DFT results

## InGeAlTe3 in P3m1, No. 156
r²SCAN results
energy of formation: -0.23 eV/atom

## Co5Ta in Cmmm, No. 65
LDA results
remark: doubtful: it includes the strain energy of another functional's geometry
energy of formation: -0.11 eV/atom

## Ta2SrBaO6 in P4/mmm, No. 123, sheared by +1.2% between the [001] and [110] axes
r²SCAN results
mean distance to the nearest neighbour: 2.188 Å
shortest distance from Ba to its first shell of neighbours: 2.872 Å
longest distance from Ba to its first shell of neighbours: 2.922 Å

## ZnCs2F4 in I4/mmm, No. 139
GGA-PBEsol results
energy of formation: -2.60 eV/atom

## YTeF in C2/m
r2SCAN+D3(BJ)-ATM results
remark: doubtful
static permittivity: 21.8

## TaFeO4 in I-4m2, No. 119, biaxial ε∥ = -2.4%, (001) plane
r2SCAN+rVV10 results
volume: 12.1 Å³/atom

## SnHgAg2S4 in I-42m, No. 121
HSE06 results
calculated band gap: 1.05 eV
measured: SnHgAg2S4 (orthorhombic): band gap = 1.45 eV (77 K)

## ScRbGeCl6 in P312, No. 149
GGA-PBEsol results
mean electronic relative permittivity: 3.263
long-wavelength refractive index (mean over directions): 1.806
birefringence (extraordinary less ordinary index): -0.262

## CsHgBiF6 in P312
HSE06 results
calculated smallest direct gap: 4.961 eV
shear modulus (Hill average): 6.47 GPa
Young's modulus (Hill average): 17.54 GPa
elastic constant C11: 42.66 GPa
elastic constant C12: 31.75 GPa
elastic constant C13: 13.15 GPa

## SrO4Br2 in Ccce, No. 68, lattice parameters set to SrO4Cl2 values
rVV10 results
remark: without LO-TO splitting
top optical phonon: 700 cm-1

## Ga3VO7 in R3m
GFN1-xTB (tight binding) results
elastic constant C44: 12.62 GPa
Poisson's ratio (Hill average): 0.392
longitudinal speed of sound in a polycrystal: 5.415 km/s
transverse speed of sound in a polycrystal: 2.282 km/s
elastic Debye temperature: 336.7 K

## CuIn2Pt3 in P-3m1, No. 164
HSE06 results
volume: 16.9 Å³/atom

## Sc2N in P63mc, No. 186
GGA-PBEsol results
lowest optical phonon at the zone centre (negative if imaginary): 55.11 cm⁻¹
resistivity from phonons at 300 K (in the basal plane): 28.95 μΩ cm
resistivity from phonons at 300 K (along c): 61.25 μΩ cm
electron-phonon coupling constant λ: 0.291
electrons' mean free path at 300 K: 4.576 nm

## Al2MgO4 in Cmcm, No. 63
HSE06 results
calculated band gap: 7.13 eV

## GeSi3 in Pmmn, No. 59
GFN1-xTB (tight binding) results
lowest optical phonon at the zone centre (negative if imaginary): 82.26 cm⁻¹

## PbSbTe3 in P21/m, No. 11
SCAN+rVV10 results
energy of formation: -0.14 eV/atom